Computed values

| Formula | System | Functional | Remark | Mean Mo-Ru bond length between added atoms and substrate [angstrom] |
|---|---|---|---|---|
| bcc Mo(211) under a thin melt-quenched Ru layer | layer of 33 atoms per nm², mean of 2 samples, 146 Å² surface cell | DFT (r2SCAN) | a learned potential made the layer; the samples are probably one ordered structure | 2.82 |